ScGaGeSiO7 (P1), -2% biaxial strain in the (001) plane
functional: PBEsol
remark: doubtful
direction-averaged hole mass mh (harmonic mean): 1.705 m₀

CuCo4AlSe8 (F-43m)
functional: PBE
remark: doubtful: the gap is so narrow that the bands may be inverted
direction-averaged hole mass mh (harmonic mean): 3.810 m₀

CuCrO2 (C2/m), +2.4% uniaxial strain along [001], other dimensions held
functional: r2SCAN
remark: doubtful: the k-points may have missed a band edge, or a crossing of bands
direction-averaged hole mass mh (harmonic mean): 2.445 m₀

AlBN2 (P3m1)
functional: r2SCAN
direction-averaged hole mass mh (harmonic mean): 0.835 m₀

KLiHI (P4mm), +3% biaxial strain in the (100) plane, other dimensions held
functional: PBE+D3(BJ)
remark: doubtful
direction-averaged hole mass mh (harmonic mean): 0.644 m₀

CdZn3Se4 (R3m)
functional: PBEsol
direction-averaged hole mass mh (harmonic mean): 0.261 m₀

cubic BaTiO3 (Pm-3m), ε_[111] = +1%, uniaxial
functional: PBEsol
remark: doubtful
direction-averaged hole mass mh (harmonic mean): 1.132 m₀

CsNaF2 (R-3m), (0001)-plane biaxial strain: +1.5%, cell clamped out of plane
functional: revPBE
remark: doubtful
direction-averaged hole mass mh (harmonic mean): 3.323 m₀

MgHg2Zn2S5 (Imm2)
functional: PBE
direction-averaged hole mass mh (harmonic mean): 0.308 m₀

ScInN2 (P4/nmm)
functional: PBE
direction-averaged hole mass mh (harmonic mean): 0.512 m₀
shear modulus (VRH average): 112.3 GPa
Young's modulus (Voigt–Reuss–Hill average): 278.1 GPa
stiffness matrix element C11: 346.8 GPa
stiffness matrix element C12: 64.61 GPa

trigonal SbI3
functional: rev-vdW-DF2
direction-averaged hole mass mh (harmonic mean): 1.113 m₀

3C-SiC (F-43m)
functional: LDA
direction-averaged hole mass mh (harmonic mean): 0.500 m₀
lab value: hole mass = 0.45 m_e (3C)